First-principles data

| formula | symmetry | method | remark | highest optical phonon frequency at Γ [cm^-1] |
|---|---|---|---|---|
| Ag1 Cu4 Zn5 | P4/mmm | DFT-PBEsol | without LO-TO splitting | 215 |